Crystal & Symmetry & Method & Result \\
\hline
Ga3 La2 Rh4 Y1 & P-4m2 & DFT (r2SCAN) & electrons per atom (filled shells, La 5d) 1.9; band centre from the Fermi level (filled shells, La 5d) -2.54 eV; electrons per atom (filled shells, La 4f) 0.2; band centre from the Fermi level (filled shells, La 4f) -1.83 eV; electrons per atom (filled shells, Y 4d) 2.0; band centre from the Fermi level (filled shells, Y 4d) -2.50 eV \\
Ir6 Mn1 Rh1 & P4/mmm & DFT (r2SCAN) & electrons per atom (filled shells, Mn 3d) 5.6; band centre from the Fermi level (filled shells, Mn 3d) -3.09 eV; electrons per atom (filled shells, Rh 4d) 8.1; band centre from the Fermi level (filled shells, Rh 4d) -3.68 eV; electrons per atom (filled shells, Ir 5d) 7.9; band centre from the Fermi level (filled shells, Ir 5d) -3.76 eV \\
Ag2 Co1 F4 & Pbca & r²SCAN+U & electrons per atom (filled shells, Ag 4d) 9.9; band centre from the valence band top (filled shells, Ag 4d) -1.16 eV; electrons per atom (filled shells, Co 3d) 7.1; band centre from the valence band top (filled shells, Co 3d) -2.25 eV; electrons per atom (filled shells, F 2p) 5.7; band centre from the valence band top (filled shells, F 2p) -4.16 eV \\
Hf3 Sc1 Zn8 & P3m1 & DFT (r2SCAN) & electrons per atom (filled shells, Sc 3d) 2.2; band centre from the Fermi level (filled shells, Sc 3d) -1.38 eV; electrons per atom (filled shells, Hf 5d) 3.6; band centre from the Fermi level (filled shells, Hf 5d) -1.77 eV; electrons per atom (filled shells, Zn 3d) 9.9; band centre from the Fermi level (filled shells, Zn 3d) -7.42 eV \\
Ni1 Pt15 Zn4 & P4/mmm & DFT (r2SCAN) & electrons per atom (filled shells, Ni 3d) 8.7; band centre from the Fermi level (filled shells, Ni 3d) -1.97 eV; electrons per atom (filled shells, Pt 5d) 9.0; band centre from the Fermi level (filled shells, Pt 5d) -3.42 eV; electrons per atom (filled shells, Zn 3d) 10; band centre from the Fermi level (filled shells, Zn 3d) -7.17 eV \\
Ag1 Ba2 Pt1 Zn1 & P21/m & DFT (r2SCAN) & electrons per atom (filled shells, Ba 5p) 6.0; band centre from the Fermi level (filled shells, Ba 5p) -14.04 eV; electrons per atom (filled shells, Pt 5d) 9.5; band centre from the Fermi level (filled shells, Pt 5d) -2.83 eV; electrons per atom (filled shells, Ag 4d) 9.9; band centre from the Fermi level (filled shells, Ag 4d) -4.91 eV \\
Ba2AgAuAs2 & P-6m2 & r²SCAN+rVV10 & electrons per atom (filled shells, As 4s) 1.8; band centre from the Fermi level (filled shells, As 4s) -10.94 eV; electrons per atom (filled shells, As 4p) 4.5; band centre from the Fermi level (filled shells, As 4p) -2.66 eV \\
ordered Ta0.5Nb0.5Mo3 & P4/mmm & DFT (r2SCAN) & electrons per atom (filled shells, Ta 5d) 3.9; band centre from the Fermi level (filled shells, Ta 5d) -2.45 eV; electrons per atom (filled shells, Nb 4d) 4.2; band centre from the Fermi level (filled shells, Nb 4d) -2.43 eV; electrons per atom (filled shells, Mo 4d) 5.2; band centre from the Fermi level (filled shells, Mo 4d) -2.52 eV \\
Ba1 Mg1 Sn6 & P4/mmm & DFT (r2SCAN) & electrons per atom (filled shells, Ba 5p) 6.0; band centre from the Fermi level (filled shells, Ba 5p) -14.34 eV; electrons per atom (filled shells, Sn 5s) 1.6; band centre from the Fermi level (filled shells, Sn 5s) -7.28 eV; electrons per atom (filled shells, Sn 5p) 2.8; band centre from the Fermi level (filled shells, Sn 5p) -2.82 eV \\
O1 Sn1 Sr1 Te1 & Pbcm & r²SCAN+rVV10 & electrons per atom (filled shells, Te 5s) 1.8; band centre from the valence band top (filled shells, Te 5s) -10.01 eV; electrons per atom (filled shells, Te 5p) 5.0; band centre from the valence band top (filled shells, Te 5p) -1.27 eV \\
Ge1 La3 Ru1 & Pm & DFT (r2SCAN) & electrons per atom (filled shells, Ge 4s) 1.4; band centre from the Fermi level (filled shells, Ge 4s) -7.96 eV; electrons per atom (filled shells, Ge 4p) 3.0; band centre from the Fermi level (filled shells, Ge 4p) -1.77 eV \\
Hg1 K2 O10 Si4 & P-1 & DFT (r2SCAN) & electrons per atom (filled shells, O 2p) 5.2; band centre from the valence band top (filled shells, O 2p) -3.19 eV \\
Bi1 Ca1 Cl6 Li1 & P-31c & r²SCAN+rVV10 & electrons per atom (filled shells, Bi 6s) 2.0; band centre from the valence band top (filled shells, Bi 6s) -8.63 eV; electrons per atom (filled shells, Bi 6p) 1.8; electrons per atom (filled shells, Cl 3p) 5.6; band centre from the valence band top (filled shells, Cl 3p) -1.51 eV \\
Au1 Co2 Hf5 & I4/mcm & DFT (r2SCAN) & electrons per atom (filled shells, Hf 5d) 3.1; band centre from the Fermi level (filled shells, Hf 5d) -2.17 eV; electrons per atom (filled shells, Co 3d) 7.9; band centre from the Fermi level (filled shells, Co 3d) -2.11 eV; electrons per atom (filled shells, Au 5d) 9.4; band centre from the Fermi level (filled shells, Au 5d) -5.75 eV \\
ScZrIrZn & F-43m & DFT (r2SCAN) & electrons per atom (filled shells, Sc 3d) 1.9; band centre from the Fermi level (filled shells, Sc 3d) -2.49 eV; electrons per atom (filled shells, Zr 4d) 3.3; band centre from the Fermi level (filled shells, Zr 4d) -2.47 eV; electrons per atom (filled shells, Ir 5d) 8.0; band centre from the Fermi level (filled shells, Ir 5d) -3.18 eV \\
Ag1 Ce1 S1 Te1 & R-3m & r²SCAN+rVV10 & electrons per atom (filled shells, Ag 4d) 9.9; band centre from the valence band top (filled shells, Ag 4d) -4.69 eV; electrons per atom (filled shells, Ce 5d) 1.8; electrons per atom (filled shells, Ce 4f) 1.2; band centre from the valence band top (filled shells, Ce 4f) -0.52 eV; electrons per atom (filled shells, Te 5s) 1.7 \\
H8 N3 O2 P1 & P21/c & r²SCAN+rVV10 & electrons per atom (filled shells, H 1s) 0.5; band centre from the valence band top (filled shells, H 1s) -6.83 eV \\
K1 O8 Sb1 V2 & C2/m & DFT (r2SCAN) & electrons per atom (filled shells, Sb 5p) 1.0; band centre from the valence band top (filled shells, Sb 5p) -4.88 eV; electrons per atom (filled shells, O 2p) 4.9; band centre from the valence band top (filled shells, O 2p) -2.02 eV \\
Ba2 In1 Se5 Zr1 & Cmc21 & r²SCAN+rVV10 & electrons per atom (filled shells, Se 4p) 4.9; band centre from the Fermi level (filled shells, Se 4p) -3.77 eV \\
Ra2CmTaO6 & Fm-3m & DFT (r2SCAN) & electrons per atom (filled shells, Cm 6d) 1.4; band centre from the valence band top (filled shells, Cm 6d) -3.61 eV; electrons per atom (filled shells, Cm 5f) 7.1; band centre from the valence band top (filled shells, Cm 5f) -0.99 eV; electrons per atom (filled shells, Ta 5d) 2.4; band centre from the valence band top (filled shells, Ta 5d) -4.26 eV \\
As1 Ga1 Pd6 & P4/mmm & DFT (r2SCAN) & electrons per atom (filled shells, Pd 4d) 9.3; band centre from the Fermi level (filled shells, Pd 4d) -2.82 eV; electrons per atom (filled shells, Ga 4s) 1.2; band centre from the Fermi level (filled shells, Ga 4s) -6.53 eV; electrons per atom (filled shells, Ga 4p) 1.9; band centre from the Fermi level (filled shells, Ga 4p) -3.96 eV \\
F7 K3 Sn1 & Cm & DFT (r2SCAN) & electrons per atom (filled shells, F 2p) 5.7; band centre from the valence band top (filled shells, F 2p) -1.83 eV \\
Ga1 Nd1 Ni1 & Pnma & DFT (r2SCAN) & electrons per atom (filled shells, Ga 4p) 2.3; band centre from the Fermi level (filled shells, Ga 4p) -2.29 eV \\
Ti2RhIrAs2 & Pm & DFT (r2SCAN) & electrons per atom (filled shells, As 4s) 1.6; band centre from the valence band top (filled shells, As 4s) -11.78 eV; electrons per atom (filled shells, As 4p) 3.8; band centre from the valence band top (filled shells, As 4p) -3.91 eV \\